DFT results

1. SiH4 adsorbed on α-quartz SiO2(10-10) with 7.6 vicinal silanols per nm², coverage 0.76 per nm², intact: r2SCAN+rVV10 (remark: this method missed its lab check) E_ads (negative for stable adsorption) -0.22 eV